Formula	Symmetry	Case	Method	Remark	Result
rutile GeO2	P42/mnm	Si migration by the interstitial mechanism, path: the lowest for long-range travel along one line, charge +4	HSE06 hybrid DFT	not checked against measurements	migration barrier 0.79 eV; migration volume (positive if pressure raises the barrier) -0.7 Å³; slope of the migration barrier with tensile biaxial strain in the (001) plane 24 meV/%; slope of the migration barrier with tensile strain under uniaxial stress along [100] 7 meV/%
diffusion of the Ge interstitial or interstitialcy along the Σ5 (210)[001] symmetric tilt grain boundary in diamond-cubic Si	-	charge 0	HSE06 hybrid DFT	not checked against measurements	migration barrier (along [001]) 0.83 eV; migration barrier (along [1-20]) 1.06 eV; migration barrier in the easiest direction minus the bulk's 0.15 eV; migration barrier in the easiest direction minus the bulk's, plus the segregation energy -1.31 eV
ScAl	Pm-3m	interstitial Sc	r2SCAN meta-GGA	this method missed its lab check on diffusion in compounds; its lowest form is Sc on Al's site plus Al interstitial; a lower path may exist; uses lower magnetic states in which it wasn't relaxed	migration barrier 1.28 eV; activation energy of diffusion, formation plus migration (stoichiometric crystal at 300 °C) 5.09 eV; migration barrier counted from the lowest metastable state on its path 0.87 eV
Si adatom on Si-terminated fluorite NiSi2(311)	-	lowest-energy termination, no surface reconstruction	RPBE	the same calculation in r2SCAN missed its lab check on pure metals' adatoms; a lower path may exist; this ideal face wouldn't be stable in equilibrium	migration barrier (along [0-11]) 0.85 eV; migration barrier (across [0-11]) 1.06 eV
4H-SiC	-	silicon-vacancy-assisted migration of silicon-site boron, path: the lowest for long-range travel within one plane, charge 0	r2SCAN meta-GGA	not checked against measurements	migration barrier 6.36 eV
VN	P-6m2	vacancy-mediated ruthenium diffusion, N-site substitutional–vacancy pair, vacancy also on the N site	RPBE on r²SCAN geometries	not checked against measurements; an upper bound; a lower path may be missing; activation energies built on it missed their lab check	migration barrier (within the (001) plane) 3.38 eV
HfN	Fm-3m	vacancy-mediated platinum diffusion, N-site substitutional–vacancy pair, vacancy also on the N site	r2SCAN meta-GGA	not checked against measurements; activation energies built on it missed their lab check	migration barrier (in all three dimensions) 3.32 eV; top of the highest hop in which the guest moves (above the lowest guest-vacancy pair) 3.32 eV
Si2N2O	Cmc21	interstitial indium (In_i) diffusion, path: the lowest for long-range travel along one line, charge +1	DFT (PBEsol)	not checked against measurements	migration barrier 0.77 eV; migration volume (positive if pressure raises the barrier) 2.0 Å³; slope of the migration barrier with tensile biaxial strain in the (001) plane -47 meV/%; slope of the migration barrier with tensile strain under uniaxial stress along [100] 11 meV/%
MoC	P-6m2	Ru migration by the vacancy mechanism, on Mo's site, paired with a vacancy of Mo	optB86b-vdW on r²SCAN geometries	not checked against measurements; activation energies built on it missed their lab check	migration barrier (along [001]) 3.39 eV; upper bound on the migration barrier (in all three dimensions) 3.74 eV; top of the highest hop in which the guest moves (above the lowest guest-vacancy pair) 2.16 eV
TaSi2	P6222	vacancy-mediated silver diffusion, Ta-site substitutional–vacancy pair, vacancy also on the Ta site	PBEsol on r²SCAN geometries	not checked against measurements; an upper bound; a lower path may be missing; activation energies built on it missed their lab check	migration barrier (in all three dimensions) 5.55 eV; top of the highest hop in which the guest moves (above the lowest guest-vacancy pair) 3.99 eV
AlN	-	interstitial hafnium (Hf_i) diffusion, path: the lowest for long-range travel within one plane, charge +2	DFT (PBEsol)	not checked against measurements	migration barrier 2.24 eV
TaC	Fm-3m	vacancy-mediated zinc diffusion, C-site substitutional–vacancy pair, vacancy also on the C site	optB86b-vdW on r²SCAN geometries	not checked against measurements; activation energies built on it missed their lab check	migration barrier (in all three dimensions) 3.13 eV; top of the highest hop in which the guest moves (above the lowest guest-vacancy pair) 3.13 eV